First-principles data

When orthorhombic Zn₃SO₂ (space group Cmc2₁) is calculated with MACE-MPA-0+D3(BJ) (machine-learned potential), the volume is 14 Å³ per atom.

We ran r²SCAN on a 2D slab of HfW₂S₃Se₃ (under an in-plane biaxial strain of +1%) (remark: doubtful) and found that its ionization energy is 5.9 eV.